Simulation summary

Crystal; Symmetry; System; Functional; Result
Nb4AlSiN2; P-6m2; -; r²SCAN; "density 6.896 g/cm³; mean distance to the nearest neighbour 2.336 Å; lattice constant a 3.011 Å; lattice constant c 13.94 Å; mean distance from the Nb site to its 3 nearest neighbours 2.193 Å"
K2PdO2; Cmc21; -; PBEsol; lowest optical phonon at the zone centre (negative if imaginary) 22.65 cm⁻¹
BrILa2Pt2; No. 12; -; rVV10; "hole mass (harmonic mean over directions) 0.685 m_e; shear modulus (Hill average) 11.12 GPa; Young's modulus (Hill average) 29.91 GPa; highest zone-centre vibration of the computed cell 165.8 cm⁻¹; energy of mixing from LaPtI and LaPtBr in the P-3m1 structure 1.625 meV/atom; Poisson's ratio (Hill average) 0.344"
CrB-type yttrium monosilicide; -; ε_biax = +3% in the (100) plane; r²SCAN; lowest optical phonon at the zone centre (negative if imaginary) 144.7 cm⁻¹